Calculated properties

Compound & Symmetry & Case & Method & Remark & Result \\
\hline
Mo-Al compound Mo$_2$Al$_3$ & P4/m & - & HSE & - & calculated electronic band gap 0.00 eV \\
Co-Ga compound Co$_2$Ga$_3$ & P$\bar{3}$m1 & - & r²SCAN & without LO-TO splitting & highest Γ-point phonon frequency 288 cm-1 \\
CsSrTlI6 & P312 & on the lattice of CsSrInI6 & GGA-PBEsol & doubtful & average ε$_∞$ 4.002; static refractive index n(0) averaged over directions 2.000 \\
ordered In$_{0.25}$Ga$_{0.5}$Al$_{0.25}$Sb & P$\bar{4}$2m & ε$_{biax}$ = +1% in the (001) plane & GGA-PBEsol & without LO-TO splitting & highest Γ-point phonon frequency 301 cm-1 \\
In$_7$PAs$_6$ & R3m & at 4 GPa & r2SCAN+D3(BJ)-ATM & - & calculated smallest direct gap 0.554 eV \\
barium strontium bismuth fluoride BaSrBiF & P4/nmm & - & LDA & - & lowest optical phonon frequency at Γ (imaginary shown as negative) 37.61 cm-1 \\
Co-Au-Sn compound CoAuSn$_4$ & P4/mmm & - & PBEsol+DMFT & - & highest long-lived on-site d-electron moment in the paramagnetic (PM) phase 0.152 μB; largest instantaneous d-shell magnetic moment 1.363 μB; mass enhancement factor 1.197 \\
MoCuAl & P4/nmm & - & PET-MAD-S 1.6 (machine-learned potential) & - & atomic volume 14.0 Å3/atom \\